Calculated properties

transition-state theory on rev-vdW-DF2//r2SCAN+rVV10 predicts that the reaction O-H* + APTES → O-Si(OEt)2(C3H8N)* + EtOH (APTES = (3-aminopropyl)triethoxysilane) on amorphous SiO2 film surface with an areal OH density of 4.1/nm² (1.45 nm² cell, gas at 10 Pa) (remark: this method missed its lab check on sticking probabilities; a lower path may exist; one patch of a glass that a learned potential made; the slab has a lower form; with estimated vibrations) has an activation energy for reaction out of the adsorbed state from the Arrhenius equation at 250 °C of 1.15 eV, a log10(k/s⁻¹) from the adsorbed state at 250 °C of 1.8, a log k_b (base 10, backward reaction, s⁻¹) at 250 °C of 7.0 and a log10 of the reaction probability per surface collision at 250 °C of -4.7.
transition-state theory on rev-vdW-DF2//r2SCAN+rVV10 predicts that the reaction Mo(NMe2)3* + H2 → MoH(NMe2)2* + HNMe2 on amorphous Si3N4 with 4.3 NH2 and 4.3 NH per nm², carrying the product of N-H* + Mo(NMe2)4 → N-Mo(NMe2)3* + HNMe2 (1.16 nm² cell, gas at 10 Pa) (remark: not checked against measurements; its edge-sharing tetrahedra may be unusually reactive; one patch of a glass that a learned potential made; the reference surface relaxed to a lower form; the slab has a lower form) has an activation energy for reaction out of the adsorbed state from the Arrhenius equation at 250 °C of 1.00 eV, a log10(k/s⁻¹) from the adsorbed state at 250 °C of 3.6 and a log10 of the reaction probability per surface collision at 250 °C of -12.7.